Computed values

We ran SG4 on a neutral Sc-on-In antisite (ScIn) (site 3 of 4) in ScIn4GaN6 (space group Cm) (36-atom cell) and found that its calculated width of the largest electronic gap close to E_F is 0.777 eV and its calculated E_LUMO − E_HOMO is 0.777 eV.
When YPt4GaAl2 (space group R-3m) is calculated with HSE06, the D(E) averaged from about 0.4 eV below to about 0.4 eV above E_F is 0.204 states/eV per atom.
We ran HSE06 on Cl substituting for F (site 1 of 2) in WHg2TlF6 (space group Immm) (1 in 18) and found that its D(E) averaged from about 0.4 eV below to about 0.4 eV above E_F is 0.310 states/eV per atom.
We ran PET-OMat-S (machine-learned potential) on BaCaZn2Sn2 (space group Imm2) and found that its cell volume per atom is 29.1 Å^3/atom.